PET-MAD-S 1.6 (machine-learned potential) gives a substitutional copper impurity at the rhodium site (site 1 of 2) in NbRh (Pmma) (1 in 12) a substitution energy of 1.02 eV.
PBEsol predicts that a substitutional tin impurity at the gallium site in Y2Zn4GaAl3 (P-4m2) (1 in 4) has a substitution energy of 0.41 eV.
HSE06 predicts that a substitutional molybdenum impurity at the tantalum site in Ca2LaTaO6 (R-3) (1 in 7) has a substitution energy of 4.28 eV.
PBEsol predicts that Cd substituting for Al (next to 1 C and 3 N) in Al6C3N2 (R-3m) (1 in 18) has a substitution energy of 3.00 eV.
r2SCAN gives a substitutional oxygen impurity at the nitrogen site (site 3 of 6) in TaW2N3 (P3m1) (1 in 24) a substitution energy of -1.44 eV.
HSE06+D3(BJ) gives a substitutional nitrogen impurity at the sulfur site (site 2 of 2) in Al2S2ClBr (Cm) (1 in 12) (remark: doubtful: it includes the strain energy of another functional's geometry) a substitution energy of 2.50 eV.
HSE06 gives a substitutional nitrogen impurity at the oxygen site (3-fold site) in BaV3O8 (R-3) (1 in 24) a substitution energy of 3.75 eV.
PBEsol predicts that Ga substituting for Al (next to 3 Mg and 6 Y) in MgYAl (P31m) (1 in 9) has a substitution energy of -0.62 eV.